Calculated properties

r2SCAN+rVV10 gives monoclinic B3 Bi1 O6 (space group C2, no. 5) a mass per unit volume of 5.18 g/cc, a formation energy with respect to competing phases of 31 meV atom⁻¹ and a cohesive energy of 6.15 eV/atom. In the lab, it shows a density of 4.8969 g/cm³ (single crystal).

DFT-PBE predicts that orthorhombic Ag2 Te1 (space group P212121, no. 19) has a mass per unit volume of 8.00 g/cc, a formation energy with respect to competing phases of 2 meV atom⁻¹, a cohesive energy of 2.55 eV/atom and an electronic DOS g(EF) of 0.005 per eV per atom. Experimentally, Ag2 Te1 (P21/c) has a cohesive energy of 2.82 eV per atom (heats of formation). Experimentally, Ag2 Te1 (hessite, P21/c) has a density of 8.5 g/cm³.

DFT (r2SCAN) gives alpha-Cr (nonmagnetic calculation) a mass per unit volume of 7.63 g/cc, a cohesive energy of 3.23 eV/atom and an electronic DOS g(EF) of 0.585 per eV per atom. As measured, Cr (Im-3m) has a cohesive energy of 396.6 kJ/mol (298 K). As measured, Cr (bcc, Im-3m) has a density of 7.2 g/cm³ (293 K).

r2SCAN+rVV10 predicts that Sn4Ge3As2Te7 (space group Cm) has a mass per unit volume of 6.21 g/cc, a cohesive energy of 3.21 eV/atom and an electronic DOS g(EF) of 0.05 per eV per atom.

DFT (r2SCAN) predicts that monoclinic Na2 O6 Os1 Ta1 (space group C2/m, no. 12) has a mass per unit volume of 7.44 g/cc, a cohesive energy of 5.69 eV/atom and an electronic DOS g(EF) of 0.061 per eV per atom.

DFT-PBE gives monoclinic Lu1 O4 Ta1 (space group P2/c, no. 13) a mass per unit volume of 9.14 g/cc, a formation energy with respect to competing phases of -57 meV atom⁻¹ and a cohesive energy of 7.35 eV/atom. In the lab, Lu1 O4 Ta1 (phase not stated) shows a density of 9.75 g/cm³.

DFT-PBE gives hexagonal Hf2 Li4 S3 Se3 (space group P-62m, no. 189) a mass per unit volume of 5.08 g/cc, a formation energy with respect to competing phases of 27 meV atom⁻¹ and a cohesive energy of 4.39 eV/atom.

r2SCAN+rVV10 predicts that rhombohedral Li1 Lu1 Te2 (space group R-3m, no. 166) has a mass per unit volume of 6.60 g/cc, a formation energy with respect to competing phases of 7 meV atom⁻¹ and a cohesive energy of 4.24 eV/atom.

DFT (r2SCAN) predicts that Li3MnO4 (space group Pmn21) has a mass per unit volume of 2.81 g/cc, a formation energy with respect to competing phases of 2 meV atom⁻¹ and a cohesive energy of 4.49 eV/atom.

DFT (r2SCAN) predicts that tetragonal As2 Ga3 Ir5 Nb5 (space group I-4m2, no. 119) has a mass per unit volume of 11.00 g/cc, a formation energy with respect to competing phases of 34 meV atom⁻¹, a cohesive energy of 6.13 eV/atom and an electronic DOS g(EF) of 0.63 per eV per atom.

DFT-PBE gives cubic Er4 Rh7 Sn6 (space group Im-3m, no. 229) a mass per unit volume of 10.44 g/cc, a formation energy with respect to competing phases of -35 meV atom⁻¹ and an electronic DOS g(EF) of 0.50 per eV per atom.

DFT (r2SCAN) predicts that cubic Cu2 Gd1 In1 (space group Fm-3m, no. 225) has a mass per unit volume of 9.08 g/cc, a formation energy with respect to competing phases of 40 meV atom⁻¹, a cohesive energy of 3.88 eV/atom and an electronic DOS g(EF) of 0.35 per eV per atom.

DFT (r2SCAN) predicts that monoclinic Fe1 Ir1 O6 Sr2 (space group C2/m, no. 12) has a mass per unit volume of 6.89 g/cc, a formation energy with respect to competing phases of 49 meV atom⁻¹, a cohesive energy of 5.29 eV/atom and an electronic DOS g(EF) of 0.21 per eV per atom.

DFT (r2SCAN) gives tetragonal Ce3 Fe2 O9 (space group P4/mmm, no. 123) a mass per unit volume of 5.89 g/cc, a formation energy with respect to competing phases of 52 meV atom⁻¹ and a cohesive energy of 6.28 eV/atom.

DFT-PBE gives hexagonal Fe3 Ga2 Si1 Zr3 (space group P-62m, no. 189) a mass per unit volume of 7.19 g/cc, a formation energy with respect to competing phases of 55 meV atom⁻¹, a cohesive energy of 5.30 eV/atom and an electronic DOS g(EF) of 0.57 per eV per atom.

DFT (r2SCAN) predicts that tetragonal Cr1 K3 O4 (space group I-42m, no. 121) has a mass per unit volume of 2.66 g/cc and a cohesive energy of 4.15 eV/atom.